Computed values

Ti replacing Si at the (103)[010] STGB in C11b MoSi2, solute at its minimum-energy site, area per solute 0.99 nm² by DFT-r2SCAN -> shortest Ti-Si distance from the solute 2.58 Å, shortest Ti-Mo distance from the solute 2.66 Å, Bader charge of the Ti solute 1.27 e, Hirshfeld magnetic moment of the Ti solute 0.00 μB, Voronoi volume of the Ti solute 14.0 Å³